compound; system; theory; remark; result
the reaction cyclo[CH(SiCl2)CHCHCHCH]* → (Cp)* + SiCl2* on Si-terminated TaSi2(10-12); -; RPBE//rev-vdW-DF2; not checked against measurements; reaction energy (each species adsorbed separately) 0.00 eV
bare Cu(111); "reaction [C2H3O2]* + MoCl5 → Cl* + [C2H3O2]MoCl4* at a full inhibitor layer of acetic acid (bound by AcOH → C2H3O2* + ½ H2; 6.7 per nm²), less one molecule per cell,, 1.48 nm² cell"; rev-vdW-DF2//r2SCAN+rVV10; not checked against measurements; reaction energy (from the separated reactants to the adsorbed products) -1.41 eV
the reaction SiCl3OH* → SiCl2OH* + Cl* on Si-terminated tetragonal WSi2(112); -; RPBE//rev-vdW-DF2; not checked against measurements; reaction energy (each species adsorbed separately) -0.93 eV
hydroxylated monoclinic ZrO2(-111), with 4.5 bridging OH per nm²; "reaction O-H* + O-Hf(C5H5)(NMe2)2* → (O)2Hf(C5H5)(NMe2)* + HNMe2 (later ligand exchange; following O-H* + HfCp(NMe2)3 → O-Hf(C5H5)(NMe2)2* + HNMe2; the grafted Hf is bonded to two O of the surface), 1.33 nm² cell"; RPBE//r2SCAN+rVV10; not checked against measurements; "reaction energy (to the separated products) -0.70 eV; reaction energy (to the separated products, at the best site found) -1.07 eV; reaction energy (to the adsorbed products, before desorption) -0.14 eV; desorption energy of the gaseous product -0.57 eV"
the reaction CH3CNCH3* → CH3CNCH2* + H* on Al/Ir-terminated IrAl(110); -; RPBE//rev-vdW-DF2; not checked against measurements; reaction energy (each species adsorbed separately) 0.60 eV
amorphous Si₃N₄ film surface with NH₂ and NH site densities of 4.3 and 4.3 nm⁻², respectively; "reaction [C2H3O2]* + RuCpEt(CO)2 → [C2H3O2]Ru(C5H5)Et(CO)* + CO (RuCpEt(CO)2 = dicarbonyl(cyclopentadienyl)(ethyl)ruthenium) at a full inhibitor layer of acetic acid (bound by AcOH + NH2* → C2H3O2* + NH3; 4.3 per nm²), 1.16 nm² supercell"; HSE06-D3(BJ)//r2SCAN+rVV10; "not checked against measurements; its edge-sharing tetrahedra may be unusually reactive; one patch of a glass that a learned potential made; the separated products may be too high; the slab has a lower form"; reaction energy (from the separated reactants to the separated products) 1.21 eV
the reaction Ta(CH3)Br4* + H* → TaBr4* + CH4* on Al-terminated Al3Ta(110); -; rev-vdW-DF2; this method puts whole depositions too far uphill; reaction energy (each species adsorbed separately) -1.47 eV
elementary step C₂H₂_ad → 2 CH_ad on Al-terminated Al₃Ti(110); -; rev-vdW-DF2; not checked against measurements; reaction energy (each species adsorbed separately) 0.17 eV
conversion of the ring species cyclo[C(CH)CCHCHCH]* to cyclo[C(C)CCHCHCH]* with release of H* onto Al/Sc-terminated Al₃Sc(111); -; rev-vdW-DF2; not checked against measurements; reaction energy (each species adsorbed separately) 0.49 eV
clean W(110); "reaction HfCp(NMe2)3 → C11H22HfN3* + H* (by C-H scission; HfCp(NMe2)3 = (cyclopentadienyl)tris(dimethylamido)hafnium) at a full inhibitor layer of butanethiol (bound by BuSH → C4H9* + S* + ½ H2; 2.7 per nm²), 1.48 nm² supercell"; optB88-vdW//r2SCAN+rVV10; "not checked against measurements; the inhibitors move aside, over an unknown barrier"; reaction energy (from the separated reactants to the adsorbed products) -0.56 eV
CH₃CHCH* → CH₂CHCH* + H* on the Si-terminated CoSi₂(111) surface; -; RPBE//rev-vdW-DF2; not checked against measurements; reaction energy (each species adsorbed separately) 0.31 eV
fluorinated silica glass (SiOF) at 7 at.% F (simulated as Si₃₆F₈O₆₈); reaction Si-F + NH3 → Si-NH2 + HF of one molecule with one Si-F bond, lowest obtained in a survey of bonds of the same type; PBE0-D3(BJ) on r2SCAN+rVV10 geometries; "the same calculation in r2SCAN+rVV10 missed its lab check on reaction energies; the glass is a bond-switching model"; reaction energy (from the free gas and the empty glass, with the by-product removed to the gas, negative if favourable) 0.59 eV